When Fe1 Nb2 V3 (space group R-3m, No. 166) (under biaxial strain of +3% in the (0001) plane, other dimensions fixed) is calculated with MS1, the electronic density of states near the Fermi level (within about 0.2 eV) is 0.817 states/eV per atom, the energy difference ΔE with respect to the unstrained lattice is 35.64 meV per atom and the average in-plane stress (σxx + σyy)/2 (tensile > 0) is 12.38 GPa.

When Ga1 Li1 Pb1 Zn2 (space group I-4m2, No. 119) is calculated with HSE, the electronic density of states near the Fermi level (within about 0.2 eV) is 0.247 states/eV per atom.

When Ti1 W6 (space group R-3m, No. 166) is calculated with HSE12s, the electronic density of states near the Fermi level (within about 0.2 eV) is 0.341 states/eV per atom.

When B1 In1 Sb2 (space group P-4m2, No. 115) (+2% strain along [100], no Poisson relaxation) is calculated with r²SCAN, the electronic density of states near the Fermi level (within about 0.2 eV) is 0.085 states/eV per atom, the energy difference ΔE with respect to the unstrained lattice is 3.317 meV per atom and the uniaxial stress (tension positive) is 1.954 GPa.

When P2 Si2 Ta1 V1 (space group P4mm, No. 99) (in the TaVSi2As2 lattice) is calculated with vdW-DF3-opt1, the electronic density of states near the Fermi level (within about 0.2 eV) is 0.310 states/eV per atom.

We ran r²SCAN on Al4 As2 B1 Sb3 (space group R3m, No. 160) and found that its electronic density of states near the Fermi level (within about 0.2 eV) is 0.047 states/eV per atom.

When Se3 Sn1 Tl1 (space group P-31m, No. 162) is calculated with r2SCAN+D3(BJ), the electronic density of states near the Fermi level (within about 0.2 eV) is 0.080 states/eV per atom.

We ran GGA-PBEsol on Mo2 Nb3 (space group I4/mmm, No. 139) and found that its electronic density of states near the Fermi level (within about 0.2 eV) is 0.738 states/eV per atom, its Hill-averaged shear modulus GH is 76.59 GPa, its Hill-averaged Young's modulus is 206.0 GPa, its single-crystal elastic constant C11 is 391.3 GPa, its single-crystal elastic constant C12 is 135.4 GPa and its single-crystal elastic constant C13 is 140.4 GPa.